DFT results

A surface Rh atom (bonded to 9 Rh, and to O of the adsorbate; 0.1 Å above the adsorbate-free surface's top heavy atom) beside intact adsorbed MeOH on bare Rh(111) slab (adsorbed at a surface density of 1.01 × 10¹⁴ per cm²) was studied in r²SCAN on r²SCAN+rVV10 geometries, where its Q_Bader of Rh (ground state) equals 0.11 e and its q_Bader(Rh) with the core hole (hole charge included) equals -0.02 e.